DFT results

Within transition-state theory on rev-vdW-DF2//r²SCAN+rVV10 (no better than guessing on published processes), the initial uptake of HfCl4 after the inhibitor trimethoxy(propyl)silane (100 Pa; a full layer wherever it stays) on bare Cu(111) versus hydroxylated monoclinic ZrO2(-111), with 4.5 bridging OH per nm² (partial pressure of the precursor: 10 Pa) (remark: this method missed its lab check on sticking probabilities; first steps on ideal surfaces, not a film's selectivity; the limits are for a further step that takes 1 s or no time; this approach missed its lab check on selectivity; uptake on ZrO2 may be too low) is found to have a lower bound on log10 of the ratio of uptake rates, Cu(111) to ZrO2, at 150 °C of 8.8, a lower bound on log10 of the ratio of uptake rates, Cu(111) to ZrO2, at 250 °C of 5.1, a lower bound on log10 of the ratio of uptake rates, Cu(111) to ZrO2, at 350 °C of 2.5, an upper limit of the common logarithm of the uptake rate on Cu(111) divided by that on ZrO2, 150 °C of 17.6, an upper limit of the common logarithm of the uptake rate on Cu(111) divided by that on ZrO2, 250 °C of 15.2 and an upper limit of the common logarithm of the uptake rate on Cu(111) divided by that on ZrO2, 350 °C of 13.5.